KScO₂ (space group R-3m) by the RPA on a second structure type (on r2SCAN's orbitals) => ΔE_RPA(chalcopyrite) 124 meV per atom, absolute energy difference with respect to the chalcopyrite polymorph in the random-phase approximation 124 meV per atom
delafossite CuInO₂ (space group R-3m) by the RPA on a second structure type (on r2SCAN's orbitals) => ΔE_RPA(chalcopyrite) 306 meV per atom, absolute energy difference with respect to the chalcopyrite polymorph in the random-phase approximation 306 meV per atom